Calculated properties

| Formula | Symmetry | Case | Method | Remark | Conduction-band effective mass [m_0] | observed |
|---|---|---|---|---|---|---|
| LiYPCl | #160 | +1.5% (0001) biaxial strain | AM05 | - | 0.81 | - |
| MgPb$_2$S$_2$Se | #44 | +0.5% (100) biaxial strain | GLLB-SC | - | 0.28 | - |
| GeSiO$_4$ | #65 | +1.6% [100] uniaxial strain | GLLB-SC | - | 0.38 | - |
| manganese(II) iodide (MnI$_2$) | - | atomically thin sheet, uniaxially strained by +1% along a shortest lattice vector | PBEsol | doubtful | 0.96 | - |
| H$_4$NiO$_2$BrCl | #8 | - | PBE | doubtful | 1.69 | - |
| Ba$_2$TiSnO$_6$ | #123 | under biaxial strain of +1% in the (001) plane, other dimensions fixed | LDA | - | 0.26 | - |
| ZrGeO4 | P-4m2 | at 6 GPa | PBE | - | 0.27 | - |
| KMnI3 | P63/mmc | - | PW91+U | - | 0.59 | - |
| Mo$_2$SeTe$_3$ | #156 | +1.5% (0001) biaxial strain | rev-vdW-DF2 | - | 0.79 | - |
| HfZrTi$_2$O$_8$ | #25 | under +4.5% shear between [001] and [010] | r²SCAN+D3(BJ)-ATM | - | 0.81 | - |
| pyrite-type ruthenium disulfide | #205 | uniaxial [111] strain of -4.5%, laterally clamped | PBE | - | 0.35 | - |
| Ca3NAs | Pm-3m | - | GLLB-SC | - | 0.33 | - |
| BiTeI | - | sheet | r2SCAN | - | 0.21 | - |
| Mo$_3$WS$_8$ | #25 | - | PBE | doubtful | 0.71 | - |
| Si$_3$Ge$_3$N$_8$ | #6 | - | PBE | - | 0.37 | - |
| vacancy-ordered double perovskite cesium hexachlorostannate | #225 | +0.8% [001] uniaxial strain | PBEsol | - | 0.55 | - |
| BiSi$_2$NbO$_8$ | #119 | +0.75% [001] uniaxial strain | PBEsol | - | 1.26 | - |
| RbNaSeO$_4$ | #164 | - | AM05 | - | 0.57 | - |
| WMo$_3$Te$_8$ | #44 | +0.75% [001] uniaxial strain | rVV10 | doubtful | 0.56 | - |
| Pb2Nb2O7 | Fd-3m | -1.6% biaxial strain in the (001) plane | PBE | - | 0.91 | - |
| Ba$_2$ZrTiO$_6$ | #123 | pressurized to 8 GPa | PBEsol | - | 0.57 | - |
| PbFe$_2$TiO$_6$ | #146 | - | PBEsol | doubtful | 4.75 | - |
| TaNbO$_5$ | #25 | under biaxial strain of +2% in the (001) plane, other dimensions fixed | PBEsol | - | 0.54 | - |
| Zr$_2$PtNiGe$_2$ | #115 | - | PBEsol | - | 0.73 | - |
| ScInN$_2$ | #166 | - | PBEsol | - | 0.69 | - |
| GeBi$_2$Sb$_2$S$_7$ | #156 | - | LDA | - | 0.21 | - |
| perovskite potassium tantalate | - | - | PBEsol | - | 0.38 | electron mass 0.8 m_e (perovskite, density-of-states, Seebeck coefficient) |
| HfZnO$_3$ | #155 | +1.5% [0001] uniaxial strain | PBE+U | - | 0.37 | - |
| CdMnSe2 | Cm | +0.8% biaxial strain in the (010) plane | PBEsol | - | 0.16 | - |
| SnSi$_2$O$_6$ | #5 | - | WC | - | 0.61 | - |
| HZO (HfZrO$_4$) | #115 | +1.6% [110] uniaxial strain | WC | - | 0.84 | - |
| MgGeO$_2$ | #99 | pressurized to 1.5 GPa | optB88-vdW | - | 0.59 | - |